DFT results

Neutral interstitial Cu (Cu(i)) in gallium(II) sulfide [R-3m, #166] (supercell size: 28 atoms) was studied in PBE+D3(BJ), where its maximum displacement of a host atom from its unrelaxed position equals 0.317 Å.
Within DFT-PBEsol, the (110) face of Cs3BrI2 [P4/mmm, #123] (9.4-Å-thick slab) is found to have a mean nearest-neighbour distance of 3.739 Å, a slab thickness d between the centres of the outermost atoms of 6.417 Å and a minimum atomic pair distance r_min of 3.603 Å.